Computed values

SOGGA run on monoclinic Y2ZnSn (010) surface (#11), film thickness 8.4 Å finished: work function = 3.23 eV
HSEsol run on monoclinic Zr2Ta3Ge4 (010) surface (#14), film thickness 3.5 Å finished: work function = 4.18 eV
r2SCAN+SOC run on rhombohedral Ti2InN (11-20) surface (#160), film thickness 4.6 Å finished: work function = 3.74 eV
HSE06 hybrid DFT run on Ca4Sb2N, slab model of the (100) surface, ~10 Å thick, indexed on the ordered crystal's axes, outermost Ca replaced by Sr (remark: doubtful: this k-mesh is coarse for a metal) finished: work function = 4.05 eV
DFT (PBEsol) run on cubic TiIrCoSi (110) surface (#216), film thickness 4.2 Å (remark: not the ground state) finished: work function = 4.27 eV
DFT (PBEsol) run on tetragonal V5Cr3 (110) surface (#123), film thickness 8.2 Å finished: work function = 4.83 eV
EV93 run on Hf3Zr2S2Se8, P on the Se site (site 4 of 8) in a sheet, doped with 6.25% phosphorus finished: work function = 5.59 eV
MS-B86bl run on triclinic VGa2Al8 (001) surface (#2), film thickness 6.9 Å finished: work function = 4.34 eV
r2SCAN meta-GGA run on orthorhombic Sc3Ir2Co (010) surface (#65), film thickness 20.1 Å finished: work function = 4.08 eV
HSE06 hybrid DFT run on tetragonal Sc5Zn4Al (101) surface (#123), film thickness 13.0 Å finished: work function = 3.63 eV
r2SCAN meta-GGA run on Sr2Ca2In2N (I41/amd), (110) surface, 5.5 Å film finished: work function = 2.76 eV
DFT (PBEsol) run on HfTiMo2N4 (C2/m), (010) surface, 4.3 Å film finished: work function = 3.47 eV
DFT (PBEsol) run on tetragonal YRhAu2 (100) surface (#139), film thickness 6.0 Å finished: work function = 4.29 eV
mBEEF run on Y3Co2Zn (P4/mmm), (110) surface, 4.7 Å film (remark: doubtful) finished: work function = 2.91 eV
DFT (PBEsol) run on tetragonal HfZr2Ag (110) surface (#123), film thickness 11.1 Å finished: work function = 3.89 eV
DFT (PBEsol) run on monoclinic La2NiAgZn (001) surface (#11), film thickness 6.9 Å finished: work function = 3.07 eV
r2SCAN+SOC run on tetragonal HfZrMoZn (110) surface (#99), film thickness 7.1 Å finished: work function = 4.31 eV
DFT (PBEsol) run on IrPt2, slab model of the (10-10) surface, around 12 Å thick, {211} surface in the parent cubic setting, substitutional Ni on the outermost Pt sites finished: work function = 5.18 eV
DFT (PBEsol) run on tetragonal SmNi2Ge2 (100) surface (#139), film thickness 8.1 Å finished: work function = 3.98 eV
DFT (PBEsol) run on SrPt2CuSi2, (10-10) film, about 11 Å thick (on the ordered crystal's own axes) finished: work function = 4.58 eV
rVV10+SOC run on orthorhombic UTcC2 (001) surface (#62), film thickness 5.5 Å finished: work function = 4.94 eV
DFT-LDA run on BaPdZnAl (R3m), (11-20) surface, 4.4 Å film finished: work function = 3.32 eV
TM run on orthorhombic NbPtGe (001) surface (#62), film thickness 7.5 Å finished: work function = 4.44 eV
r2SCAN meta-GGA run on tetragonal Fe8Pt (100) surface (#139), film thickness 4.3 Å finished: work function = 3.78 eV
DFT-LDA run on L12 Cu3Zn (111) surface, film thickness 8.4 Å finished: work function = 5.09 eV
HSE06 hybrid DFT run on IrCo5Al6 (Cmmm), (010) surface, 18.2 Å film finished: work function = 4.78 eV
HSE06 hybrid DFT run on CaCo2P2 (P4/nmm), (100) surface, 15.4 Å film finished: work function = 3.84 eV
vdW-DF-cx run on tetragonal TiAg4 (100) surface (#87), film thickness 16.1 Å finished: work function = 4.20 eV
r2SCAN meta-GGA run on Mg3Y3Pd2Au, slab model of the (10-10) surface, ~13 Å thick, indexed on the ordered crystal's axes, outermost Y replaced by Sc finished: work function = 3.44 eV
DFT (PBEsol) run on tetragonal Ti2RhSi2 (100) surface (#127), film thickness 6.1 Å finished: work function = 4.23 eV
r2SCAN meta-GGA run on hexagonal YPd2Si (10-10) surface (#194), film thickness 11.0 Å finished: work function = 3.42 eV
DFT-LDA run on BaIrGa2 (R-3m), (11-20) surface, 8.6 Å film finished: work function = 3.42 eV